Calculated properties

formula; symmetry; system; method; remark; result
SrAg5; #216; -; GGA-PBEsol; -; "mean density of states in a window of roughly ±0.2 eV centred on EF 0.501 states/eV per atom; GH 19.60 GPa; VRH-averaged elastic modulus E 54.24 GPa; C11 99.58 GPa; C12 66.92 GPa; C44 22.14 GPa"
Fe2PtPd; Pmmm; -; LDA; -; "mean density of states in a window of roughly ±0.2 eV centred on EF 0.662 states/eV per atom; average vF 4.356 10⁵ m/s; spin polarization around the Fermi energy -42.21 %; maximum site-projected spin moment 2.761 μB; orbital magnetic moment μL of the most magnetic species 0.083 μB"
Sn5C2Si3; Imm2; -; GGA-PBEsol; -; mean density of states in a window of roughly ±0.2 eV centred on EF 0.212 states/eV per atom
1T-PdSe2; -; -; r²SCAN; -; "mean density of states in a window of roughly ±0.2 eV centred on EF 0.372 states/eV per atom; average vF 4.973 10⁵ m/s"
CrRu3; #221; -; r²SCAN; -; "mean density of states in a window of roughly ±0.2 eV centred on EF 1.010 states/eV per atom; average vF 4.680 10⁵ m/s"
Ni2Ge; #189; -; AM05; -; mean density of states in a window of roughly ±0.2 eV centred on EF 0.346 states/eV per atom
Ge2Ga2S5; P-3m1; -2.4% biaxial strain in the (0001) plane; HSE; -; mean density of states in a window of roughly ±0.2 eV centred on EF 0.089 states/eV per atom
PtNb2Se6; #12; P = 2 GPa; HLE17; -; mean density of states in a window of roughly ±0.2 eV centred on EF 0.164 states/eV per atom
Sc3CoIn3Ge2; #189; -; HSE; -; mean density of states in a window of roughly ±0.2 eV centred on EF 0.255 states/eV per atom
ordered TiIn0.5Ga0.5; #123; -; AM05; -; "mean density of states in a window of roughly ±0.2 eV centred on EF 0.761 states/eV per atom; average vF 3.272 10⁵ m/s"
Y4N3; #166; P = 16 GPa; GGA-PBEsol; doubtful: the average over energy may be far from the value at the Fermi level itself, and can even change the other way; mean density of states in a window of roughly ±0.2 eV centred on EF 0.220 states/eV per atom
RuCu3Al4; #123; -; GGA-PBEsol; -; mean density of states in a window of roughly ±0.2 eV centred on EF 0.261 states/eV per atom
TiTe3; P21/m; -; r²SCAN+rVV10; -; mean density of states in a window of roughly ±0.2 eV centred on EF 0.317 states/eV per atom
MnP-type MoAs; #62; -; rev-vdW-DF2; -; mean density of states in a window of roughly ±0.2 eV centred on EF 0.610 states/eV per atom
NaCl-type CoN; -; -; r²SCAN; -; "mean density of states in a window of roughly ±0.2 eV centred on EF 0.823 states/eV per atom; average vF 2.492 10⁵ m/s; maximum site-projected spin moment 0.000 μB; total energy per atom referenced to the zinc-blende (B3) structure 207.5 meV/atom"
Ti2GeAs3; #115; at the lattice parameters of Hf2GeAs3; WC; -; mean density of states in a window of roughly ±0.2 eV centred on EF 0.452 states/eV per atom